r²SCAN+rVV10 run on C4H2Cl2O3 (No. 2) finished: energy of formation = -0.6 eV/atom
r²SCAN+rVV10 run on NpTl4Se4 (No. 12) finished: electrons per atom (filled shells, Tl 6s) = 1.8, band centre from the valence band top (filled shells, Tl 6s) = -4.74 eV, electrons per atom (filled shells, Tl 6p) = 1.1, electrons per atom (filled shells, Np 6d) = 2.2, electrons per atom (filled shells, Np 5f) = 3.9, band centre from the valence band top (filled shells, Np 5f) = -1.14 eV
r²SCAN run on Ag2UO2(PO4)2 (C2/m) finished: mean spins with what they induce (Ag) = 0.90 μB
r²SCAN run on Ag4Si (No. 114) finished: volume = 18 Å³/atom
r²SCAN run on YTbO2Te (No. 11) finished: mean Bader basin volume (Tb) = 15.5 Å³, mean Bader basin volume (Y) = 14.1 Å³, mean Bader basin volume (O) = 14.1 Å³, mean Bader basin volume (Te) = 44.5 Å³
r²SCAN run on PdWHf2 (No. 123) finished: energy of formation = -0.4 eV/atom
r²SCAN+rVV10 run on HfThSr2P4 (No. 10) finished: electrons per atom (filled shells, Th 6d) = 2.5, electrons per atom (filled shells, Th 5f) = 0.6, band centre from the Fermi level (filled shells, Th 5f) = -1.38 eV, electrons per atom (filled shells, Hf 5d) = 2.6, electrons per atom (filled shells, P 3p) = 4.2, band centre from the Fermi level (filled shells, P 3p) = -2.02 eV
r²SCAN run on ReYB4 (No. 55) finished: computed band gap with spin-orbit coupling = 0.00 eV
r²SCAN run on InLa2Si2 (No. 55) finished: reflectance (450 nm) = 50 %, reflectance (550 nm) = 56 %, reflectance (633 nm) = 55 %, reflectance (650 nm) = 55 %
r²SCAN+rVV10 run on C18H14Cl2CoN4 (Pc) finished: energy above hull = 254 meV/atom, cohesive energy = 5.12 eV/atom, density = 1.57 g/cm³
r²SCAN run on BaSrAg2In2 (P-3m1) finished: shear modulus = 13.7 GPa, Young's modulus = 36.4 GPa, Poisson ratio = 0.33, density = 6.06 g/cm³, hydrostatic bulk modulus = 32.3 GPa, universal anisotropy index = 0.62
r²SCAN run on Ti6SiN4 (No. 63) finished: shear modulus = 133 GPa, Young's modulus = 333 GPa, Poisson ratio = 0.25, density = 5.05 g/cm³, hydrostatic bulk modulus = 222 GPa, universal anisotropy index = 0.29